Simulation summary

Crystal & Symmetry & System & Theory & Remark & Result \\
\hline
Zr4MoN5 & R-3m & - & r²SCAN & - & ρ 7.558 g/cm³; average nearest-neighbour interatomic distance 2.256 Å; lattice parameter a 3.230 Å; c-axis lattice parameter 38.73 Å; mean bond length between the Mo site and its 6 nearest neighbours 2.227 Å \\
TiSn3Se8 & - & sheet & r²SCAN+D3(BJ) & - & ionization potential (IP) 6.05 eV \\
BaPbHgO2Cl2 & Cm & - & r²SCAN & - & conduction-band effective mass 0.88 mₑ \\
LaCdGa & P6_3/mmc & - & HSE06 & without LO-TO splitting & maximum zone-center phonon frequency (no LO-TO splitting) 178 cm⁻¹ \\
CuF2 & Cmce & constrained to the AuF2 lattice & LDA & - & computed E_gap 0.00 eV \\
C6H4ClNO2 & P1 & at 2 GPa & HSE06+D3(BJ) & - & computed minimum direct band gap 4.398 eV \\
C4Si & R3m & +2.4% uniaxial deformation along [0001], cell otherwise fixed & GFN1-xTB (tight binding) & - & computed minimum direct band gap 3.937 eV \\
HfZr6In & Amm2 & +1.6% uniaxial deformation along [001], cell otherwise fixed & HSE12s & - & DOS near EF (about ±0.4 eV) 1.011 states/eV per atom \\
RbErS2 & R-3m & +2% uniaxial deformation along [1-100], cell otherwise fixed & HSE06 & doubtful: the k-points may have missed a band edge, or a crossing of bands & computed E_gap 3.35 eV \\
K2Ga2As3 & P21/c & +2.25% uniaxial strain along [100], other dimensions held & GAM & - & computed minimum direct band gap 1.078 eV \\
NbNi3 & Pmmn & under uniaxial strain of -3% in the [100] direction & HSE06 & - & DOS near EF (about ±0.2 eV) 0.393 states/eV per atom; strain-induced change in total energy 10.93 meV per atom; uniaxial stress (+ tensile, − compressive) -9.498 GPa \\
Ni2Au & P-3m1 & - & PET-OMat-S (machine-learned potential) & - & formation energy per atom 0.17 eV atom⁻¹ \\
Pd2Si & P6_3/mmc & - & TPSS & - & DOS near EF (about ±0.2 eV) 0.446 states/eV per atom \\
AuCu2Li & I-4m2 & - & BEEF-vdW & - & DOS near EF (about ±0.2 eV) 0.290 states/eV per atom; mean magnitude of the group velocity on the Fermi surface 9.474 10⁵ m/s \\
Ti2Co5NiAl4 & I4/mmm & - & HSE12s & - & cell volume per atom 11.8 A^3/atom \\
C4H12Br6O4Ta2 & P-1 & - & r²SCAN+D3(BJ) & - & computed E_gap 2.84 eV \\
Sb6MoO12 & R-3 & - & PBEsol0 & - & C33 111.2 GPa; C44 15.95 GPa; VRH Poisson's ratio 0.262; polycrystalline longitudinal sound velocity 2.830 km s⁻¹; shear sound speed (polycrystalline) 1.608 km s⁻¹; elastic-constant Debye temperature TD 213.1 K \\
Mg2HgSSe2 & Cmc2_1 & - & TASK & - & computed E_gap 3.09 eV \\
Ti2CoPt2CuAl2 & P-4m2 & - & TM & not the ground state; doubtful: it includes the strain energy of another functional's geometry & formation energy per atom -0.73 eV atom⁻¹ \\
Ti5Ni3 & P4/mmm & biaxially strained by +2.4% in the (001) plane & SevenNet-0 (machine-learned potential) & - & strain-induced change in total energy 4.521 meV per atom; mean biaxial stress (tension positive) 2.316 GPa \\
C2HBr5 & Pnma & under 1.5 GPa & HSE06+D3(BJ) & - & computed E_gap 4.01 eV \\
C12H4F4Cl2Se2 & P-1 & - & r²SCAN+D3(BJ)-ATM & without LO-TO splitting & maximum zone-center phonon frequency (no LO-TO splitting) 3190 cm⁻¹ \\
Tl2WF6 & P-3m1 & - & GGA-PBEsol & - & B0 28 GPa \\
GaSCl & Amm2 & +1.5% biaxial strain in the (001) plane & SCAN+rVV10 & - & computed E_gap 2.74 eV \\
NbMn2Te6 & C2/m & (010) plane strained biaxially by +1.6%, remaining dimensions unchanged & HSE06 & - & computed E_gap 0.00 eV \\
C22H14N2 & P21/c & at 1 GPa & TASK & - & conduction-band effective mass 1.57 mₑ \\
SrMnGa3 & Pm-3m & - & SevenNet-l3i5 (machine-learned potential) & - & G_VRH 22.95 GPa; Young's modulus (Voigt–Reuss–Hill average) 61.87 GPa; VRH Poisson's ratio 0.348; polycrystalline longitudinal sound velocity 4.258 km s⁻¹; shear sound speed (polycrystalline) 2.056 km s⁻¹; elastic-constant Debye temperature TD 247.4 K \\
tetragonal BiOBr & P4/nmm & - & optB88-vdW & - & conduction-band effective mass 0.44 mₑ \\
BaLuCuFeO5 & P4mm & +1.5% uniaxial deformation along [110], cell otherwise fixed & r²SCAN & not the ground state & DOS near EF (about ±0.2 eV) 0.113 states/eV per atom; spin polarization near the Fermi level 33.40 %; highest spin moment of any atom 3.993 Bohr magnetons; strain-induced change in total energy 2.592 meV per atom; uniaxial stress (+ tensile, − compressive) 4.972 GPa \\
MoPd7 & P-6m2 & - & r²SCAN & - & B0 206 GPa \\
ZrB12 & Fm-3m & biaxially strained by -1.2% in the (111) plane & CHGNet 0.3.0 (machine-learned potential) & - & lowest zone-centre optic mode frequency (negative when imaginary) -54.49 cm⁻¹ \\
LaCdGa2Al4 & P4/mmm & - & HSE06 & - & computed E_gap 0.00 eV \\